According to r2SCAN, MoNO₂Sr [P4/mmm, No. 123] has a V/N of 12.5 Å³ per atom.
According to r²SCAN+rVV10, Li₂NpO₆Pb₂ [P3̄, No. 147] has a V/N of 15.8 Å³ per atom.
According to r2SCAN, CaAgZn3 [I4mm] has an optical reflectivity R at 450 nm of 78 %, an optical reflectivity R at 550 nm of 84 %, an optical reflectivity R at 633 nm of 81 % and an optical reflectivity R at 650 nm of 81 %.
According to r2SCAN, AuPd₆Sn [C2/m, No. 12] has a rigidity modulus of 38.5 GPa, a Young's modulus E of 108 GPa, a Poisson ratio (ν) of 0.40, a density ρ of 12.6 g cm⁻³, a bulk modulus of 172 GPa and a universal elastic anisotropy index of 3.0.
At the r2SCAN level, AlHf₂Pd₉ [P4/mmm, No. 123] shows an ε1 at 633 nm of 16 and an absorptive part ε2 of the complex permittivity for 633 nm light of 38.
At the r2SCAN level, IrO₆Ru₂ [P321, No. 150] shows a plasma frequency of 0.96 eV, a Fermi-surface rms average of vF of 1.12 ×10⁵ m/s, a ρλ of 65.7 ×10⁻¹⁶ Ω m², a minimum plasma energy ħω_p of 0.88 eV, a max. plasma freq. of 1.09 eV and a figure of merit ρλ along the optimal transport axis of 50.9 ×10⁻¹⁶ Ω m².
According to r²SCAN+rVV10, C₆H₁₀N₄ [P2₁/c, No. 14] has a ⟨q_Bader⟩(C) of 0.63 e, a ⟨q_Bader⟩(H) of 0.13 e and a ⟨q_Bader⟩(N) of -1.26 e.
At the r²SCAN+rVV10 level, C₁₀H₁₀Cl₄OTi₂ [P2₁/c, No. 14] shows a b-axis hole mass mh,b of 1.1 m_0 and an effective mass of holes at 2° to the a-axis of 36 m_0.